Task: estimate the rev-vdW-DF2 result for (CH3)3CNH2* → CH3C(CH2)(CH3)NH2* + H* on Ru(0001) at a MeCp precoverage of 1.9 nm⁻² (in-plane cell area 1.59 nm²).
Answer: C-H separation at the saddle point for the dissociating bond 1.53 Å, modulus of the imaginary harmonic frequency of the transition structure on a rigid slab 1021 cm^-1, Q_ads^TS (Bader, net) -0.12 e and ΔZPE‡ (forward) -0.17 eV

Task: estimate the r²SCAN+rVV10 result for N2H4 on GaN(0001) terminated by a 3:1 mix of OH and H2O on the top Ga atoms (coverage 0.95 per nm², reacted: N2H5 (with H from the surface, unbound)) (remark: not checked against measurements; the slab has an unscreened polarization field; the surface is metastable, as it has a lower form; other products may be lower).
Answer: reaction energy for chemisorption from the gas, with reaction at the surface (negative = exothermic) -1.09 eV

Q: What does r²SCAN+rVV10 give for the band of the Si-O stretch of O bonded to three Hf and Si (one mode per cell) at the reacting site after the step O-H* + SiCl4 → O-SiCl3* + HCl on hydroxylated monoclinic HfO2(-111), with 2.3 terminal OH and 2.3 bridging OH per nm² (1.3 nm² cell) (remark: such values missed their lab check in r2SCAN+rVV10; the product may have lower forms)?
A: The harmonic vibrational wavenumber ν̃ is 585 cm^-1 and the harmonic wavenumber ν̃ of the deuterated analogue (D instead of H) is 585 cm^-1.

Task: estimate the transition-state theory on PBEsol with r²SCAN+rVV10's prefactor result for a single Cr adatom on bare MgO(100) (remark: the same calculation in r2SCAN+rVV10 missed its lab check on barriers).
Answer: k_hop per path along the easiest direction (T = 25 °C) 1e+08 s⁻¹, k_hop per path along the easiest direction (T = 100 °C) 7e+08 s⁻¹, k_hop per path along the easiest direction (T = 250 °C) 6.2e+09 s⁻¹ and k_hop per path along the easiest direction (T = 400 °C) 2.1e+10 s⁻¹

Task: estimate the HSE06-D3(BJ)//r²SCAN+rVV10 result for the ligand transfer F* + CF3COOH → CF3COO* + HF, which hands CF3COO to a top Zn atom (originally bonded to 4 F and 1 O) on fluorinated wurtzite ZnO(10-10) with 11.9 F/nm² (surface area of 1.34 nm² per cell) (remark: r2SCAN+rVV10 missed its lab check on barriers; a lower path may exist; the barrier may be largely the molecule's release from another site; the saddle may be that of another motion; the surface is metastable, as it has a lower form).
Answer: activation energy from the adsorbed state 0.65 eV, energy of the TS referenced to the separated reactants -0.24 eV and reverse activation energy from the adsorbed products 0.30 eV

Task: estimate the optB88-vdW//rev-vdW-DF2 result for Al(CH3)2Cl adsorbed on Al-terminated θ-CuAl2(001) precovered with 3.8 (Cp) per nm² (in-plane cell area 1.83 nm²) (remark: the same calculation in rev-vdW-DF2 missed its lab check on clean surfaces; the surface itself rearranges; an adsorbed state may be short-lived; the search may have missed a lower arrangement of the layer).
Answer: energy of adsorption (negative = exothermic) -1.03 eV

Task: estimate the r2SCAN meta-GGA result for a Ga atom (bonded to 4 O at 1.79 to 1.90 Å) in amorphous InGaO_x (In/Ga = 1/2) (melt-quench model no. 6, without defects) (remark: such values missed their lab check; a learned potential made the glass; the sign means little, as η is near 1).
Answer: ⁷¹Ga quadrupole coupling C_Q (eQV_zz/h) -27.9 MHz and η_Q 0.92

Task: estimate the r²SCAN-D4/SMD//B3LYP-D4 with no outer waters result for the aqueous conversion of [Ce(NO3)(H2O)7]²⁺ (capped square antiprismatic, doublet, ligand bound by 2 O) to [Ce(NO3)(H2O)8]²⁺ (capped square antiprismatic, doublet, ligand bound by 1 O) (balanced by liquid water; ligand, in any protonation state: nitrate) (remark: not checked against measurements; Ce's f orbital was held fixed, which can move it by several kJ/mol).
Answer: Gibbs energy change under standard-state conditions at 25 °C 13.3 kJ mol⁻¹

Task: estimate the transition-state theory on r²SCAN+rVV10 result for a single Al adatom at a B step (with a triangular microfacet), with Ni in every second site of its edge, of Al(111) (remark: this method missed its lab check on barriers; the adatom is metastable, as it's lower once it enters or rearranges the surface; the clean slab's structure differs between functionals; the added element's arrangement is assumed).
Answer: periphery-diffusion hopping rate per path along the foot of the step at 25 °C 19 s⁻¹, periphery-diffusion hopping rate per path along the foot of the step at 100 °C 3600 s⁻¹, periphery-diffusion hopping rate per path along the foot of the step at 250 °C 1.5e+06 s⁻¹ and periphery-diffusion hopping rate per path along the foot of the step at 400 °C 4.1e+07 s⁻¹

Q: What does CCSD(T)//ωB97X-D3(BJ) give for dissociative electron capture by gaseous TaCl4(OH) to give TaCl3(OH)⁻ and atomic chlorine (remark: not checked against measurements)?
A: The 0 K thermochemical limit for the reaction is 2.08 eV.

Task: estimate the LAK on r²SCAN geometries result for an O atom (bonded to 2 In and 2 Ga; 3.91 Å from the defect) at interstitial H (charge +1; as a hydroxyl; nearest metals Ga at 2.4 Å, Ga at 2.4 Å, Ga at 2.4 Å, In at 2.8 Å and In at 2.9 Å) in amorphous In-Ga oxide (In:Ga = 2:1) (remark: such values missed their lab check; a learned potential made the glass).
Answer: ¹⁷O quadrupole coupling constant (C_Q) 3.21 MHz

Task: estimate the PBEsol on HSE06 geometries result for a defect pair of a Zr monovacancy and substitutional W on the Hf site in HfO4Zr [#7] (polar orthorhombic phase, Hf and Zr in alternate (001) planes, charge -1, spin 1/2, about C1 symmetry, nucleus: Zr with 7 O at 2.04 to 2.31 Å, 3.22 Å from the atom with the most spin) (remark: this charge is never the stable one; the isotropic part lacks core polarization).
Answer: ⁹¹Zr anisotropic hyperfine coupling constant b (A∥ = a + 2b) -0.17 MHz

Task: estimate the ωB97M-V/SMD//B3LYP-D4 with 12 explicit outer waters result for [ScF2(OH)(H2O)3] dissolved in water (octahedral structure, 2S + 1 = 1).
Answer: net intrinsic atomic orbital charge of the outer-sphere water molecules 0.11 e

Q: What does r²SCAN+rVV10//rev-vdW-DF2 give for the reaction Al(CH2CHCH2)Cl2* → Al(CH2CHCH2)Cl* + Cl* on Al-terminated NiAl(100) (remark: the same calculation in rev-vdW-DF2 missed its lab check)?
A: The activation energy from the adsorbed reactant is 0.21 eV and the apparent activation barrier, referenced to the gas-phase reactant is -3.39 eV.

Q: What does transition-state theory on PBEsol with r²SCAN+rVV10's prefactor give for an isolated Ni atom adsorbed at the B-type ledge of Au(111) (triangular microfacet geometry) (remark: the same calculation in r2SCAN+rVV10 missed its lab check on barriers; the adatom is metastable, as it's lower once it enters or rearranges the surface; the prefactor is assumed, and may be tenfold off)?
A: The Γ_ex per path for step descent at 25 °C is 2.9e+08 s⁻¹, the Γ_ex per path for step descent at 100 °C is 1.6e+09 s⁻¹, the Γ_ex per path for step descent at 250 °C is 1.2e+10 s⁻¹ and the Γ_ex per path for step descent at 400 °C is 3.5e+10 s⁻¹.

Task: estimate the HSE06 on r²SCAN geometries result for an O atom (bonded to 3 In; 3.52 Å from the defect) at interstitial H (charge -1; as a hydroxyl; nearest metals Zn at 2.5 Å, In at 2.6 Å, In at 2.8 Å, Zn at 2.8 Å and In at 3.5 Å) in amorphous InZnO_x (In/Zn = 1/1) (remark: such values missed their lab check; a learned potential made the glass; it may ionize in a larger cell; metals trap two of the electrons, and in HSE06 such forms are almost never as stable as charge +1; includes a lasting rearrangement of the glass).
Answer: ¹⁷O quadrupole coupling constant (C_Q) 6.14 MHz

Q: What does r²SCAN+rVV10 on rescaled rev-vdW-DF2 geometries give for a single Ge-for-Ti substitution 5.1 Å under the mixed Si–Ti termination of Ti5Si3(0001) (germanium relaxes away from the ideal site) (remark: the same calculation in rev-vdW-DF2 missed its lab check on pure metals; the slab may have a lower magnetic state)?
A: The reaction energy ΔE for host + Ge(s) → Ge-substituted host + Ti(s) is 2.57 eV.

Task: estimate the binary-encounter-Bethe (BEB) theory on G0W0 levels//ωB97X-D3(BJ) result for gaseous GaEt (name: ethylgallium) (remark: this method missed its lab check).
Answer: total electron ionization (EI) cross-section maximum 10.0 Å²

Task: estimate the r2SCAN meta-GGA result for SiC [P63mc] (6H polytype, in shear on (10-10) along [-12-10], other stresses relaxed).
Answer: elastic strain energy per atom at a shear strain of 1.4% 1.3 meV/atom, elastic strain energy per atom at a shear strain of 3.5% 8.2 meV/atom, elastic strain energy per atom at a shear strain of 7% 32.4 meV/atom, elastic strain energy per atom at a shear strain of 10.5% 71.7 meV/atom, elastic strain energy per atom at a shear strain of 14% 124.8 meV/atom and elastic strain energy per atom at a shear strain of 17.5% 190.0 meV/atom

Task: estimate the LC-ωPBE-D3(BJ)/SMD//B3LYP-D4 result for Si-Si bond cleavage in Si(SiH3)F2-SiH3 (a cluster model of silicon) by HF2⁻ in aqueous solution (1 additional explicit water molecule(s), etchant 1 mol/L, associative pathway) (remark: this method missed its lab check; with so few waters the barrier may be far off).
Answer: Gibbs free energy of activation ΔG‡ at 25 °C for the greatest climb from the reactants or any previously reached minimum 77.7 kJ mol⁻¹ and log10 k (Eyring, per bond, k in s⁻¹, 25 °C, 1 M etchant) -0.8

Task: estimate the ωB97M-V/SMD//B3LYP-D4 result for the aqueous cleavage of the Si-H bond of Si-H at a corner of a ten-atom cage cut from silicon and capped with H, as on a (111) face (a cluster model of silicon) by F⁻ with NH4⁺ (with 3 extra water molecules treated explicitly, 1 mol L⁻¹ preassembled etchant, via an associative pathway) (remark: this method missed its lab check).
Answer: Gibbs free energy of activation ΔG‡ at 25 °C for the greatest climb from the reactants or any previously reached minimum 134.2 kJ mol⁻¹ and log10 k (Eyring, per bond, k in s⁻¹, 25 °C, 1 M preassociated etchant) -10.7

Task: estimate the DFT (PBEsol) result for polar orthorhombic (Pca21) ZrO2 with La on 6.25% of the cation sites and Ta on 6.25% of the cation sites (clamped to the polar phase's (001) plane at -2% biaxial strain, in its own lowest orientation, one quasi-random Zr28La2Ta2O64 cell) (remark: not checked against measurements).
Answer: computed bandgap (counting any defect levels) 3.58 eV

Q: What does r2SCAN meta-GGA give for Hf0.5Zr0.5O2:La,W (12.5 and 6.25 cat%, respectively) in the monoclinic P21/c phase (0 GPa, Hf13Zr13La4W2O64 quasirandom supercell, single configuration) (remark: not checked against measurements; the monoclinic phase is strongly distorted)?
A: The energy relative to the polar o-phase (Pca2_1) is -45.1 meV per formula unit.

Q: What does PBEsol ΔSCF on HSE06 geometries give for a Si atom (bonded to 2 O at 1.64 to 1.69 Å, 1 C at 1.86 Å and 1 Si at 2.48 Å; 1.5 Å from the defect's centre; 0.6 Å into the amorphous SiO2 from the interface) at an O vacancy (charge 0; 1.7 Å into the amorphous SiO2 from the interface) in a stack of SiO2/4H-SiC(11-20) (remark: atoms' shifts narrowly missed their lab check; one small model of the interface; the frozen core made Si's shifts 12% too large in test molecules)?
A: The Si 2p core-level shift relative to the same atom in the defect-free structure is -0.75 eV, the ΔE_B^initial(Si 2p) vs. the same atom without the defect is -0.16 eV and the Si 2p chemical shift due to final-state effects, relative to the same atom in the defect-free system is -0.59 eV.

Q: What does PW6B95-D3(BJ)//ωB97X-D3(BJ) give for the gas-phase ligand exchange Ir(hfac)(CO)2 + Al(CH3)3 → Ir(CH3)(CO)2 + Al(hfac)(CH3)2 (hfac: hexafluoroacetylacetonate) (remark: not checked against measurements)?
A: The H(products) − H(reactants) at 298 K is -18.9 kJ mol⁻¹.

Q: What does LAK on r²SCAN geometries give for heavily doped SiGe (F-43m) with 1.56% substitution of Si by Be ([Be] = 3.7×10²⁰ cm⁻³) (ordered alloy phase, periodic dopants in the neutral charge state, undoped r2SCAN lattice vectors, spin-orbit effects omitted) (remark: not checked against measurements)?
A: The VBM position above E_F in the charged, jellium-compensated undoped cell with the same hole count is 0.289 eV.

Task: estimate the r²SCAN+rVV10 result for the etch step *TiF2 + HF(g) → *TiF2-F + H (on 1 F) (HF splitting its H-F bond; once the site has reacted with 2 HF) on adsorbate-free anatase TiO2(001) (surface area of 1.28 nm² per cell) (remark: the saddle may be that of another motion; the surface is metastable, as it has a lower form).
Answer: titanium-fluorine distance in the transition-state geometry, for the bond that forms 3.84 Å, fluorine-hydrogen distance in the transition-state geometry, for the bond that breaks 1.00 Å and lower bound on the imaginary-mode wavenumber of the transition state 176 cm^-1

Task: estimate the ωB97M-V/C-PCM//B3LYP-D4 result for the aqueous cleavage of the Ge-O bond of GeF3-OSi(OH)3 (a cluster model of a silicate of Ge) by HCl (3 further explicit waters, etchant at 1 mol/L, its parts already together, associative path) (remark: this method missed its lab check; in ωB97M-V/SMD it lies below a neighboring minimum, so is no barrier from that side).
Answer: Gibbs free energy of TS3 (H transfer) relative to the separated reactants at 25 °C -32.1 kJ mol⁻¹ and Gibbs free energy change at 25 °C from the separated reactants to transition state 4 (H-transfer step) -24.7 kJ mol⁻¹

Task: estimate the LAK on r²SCAN geometries result for an O atom (bonded to 2 In and 2 Zn; 2.92 Å from the defect) at an O vacancy holding one H (charge -1; as H on metal; the missing O was bonded to 1 In and 3 Zn; nearest metals Zn at 2.0 Å, Zn at 2.2 Å, In at 2.2 Å, Zn at 2.4 Å and Zn at 3.2 Å) in non-crystalline In–Ga–Zn oxide with [In]:[Ga]:[Zn] = 2:1:3 (remark: such values missed their lab check; a learned potential made the glass; it may ionize in a larger cell; metals trap two of the electrons, and in HSE06 such forms are almost never as stable as charge +1; the sign means little, as η is near 1).
Answer: ¹⁷O quadrupole coupling constant (C_Q) 2.26 MHz

Task: estimate the PBEsol on r²SCAN+rVV10 geometries result for a shorted capacitor of wurtzite Al0.67Sc0.33N (0001) between Pt(111) electrodes (8 cation planes thick, ordered alloy with zigzag chains of the rarer cation, fcc Pt strained to fit the film, abrupt single-domain model, with Al in place of the metal of the electrode's first plane at its top interface, at the bottom electrode) (remark: the same calculation in r2SCAN+rVV10 missed its lab check; an electrode reconstructed; includes any change in the interface's bonding).
Answer: change in electron Schottky barrier height on polarization reversal (P away from minus toward the electrode) -0.39 eV

Q: What does transition-state theory on HSE06-D3(BJ)//r²SCAN+rVV10 give for the reaction Ga(C2H5)3(g) + H* → Ga(C2H5)2* + C2H6(g) (exchange with a surface group; the molecule's C atom bonds to the surface group's H atom, and the rest of the molecule stays on the surface) at a surface P atom on H-covered, 2×2-reconstructed In0.5Ga0.5P(001) surface (each dimer carrying one hydrogen atom, supercell area 1.28 nm²) (remark: not checked against measurements; one random arrangement of the alloy)?
A: The log10 of the rate constant in s⁻¹ from the adsorbed state at 400 °C is 5.7, the log10 of the rate constant in s⁻¹ from the adsorbed state at 550 °C is 7.0 and the log10 of the rate constant in s⁻¹ from the adsorbed state at 700 °C is 7.9.

Task: estimate the r²SCAN-D4//ωB97X-D3(BJ) result for the vapor-phase ligand metathesis of PtF6 with SiH(CH3)3 giving PtHF5 and SiF(CH3)3 (remark: not checked against measurements; a species has a lower, rearranged form; strong spin-orbit coupling is left out).
Answer: H(products) − H(reactants) at 298 K -229.3 kJ mol⁻¹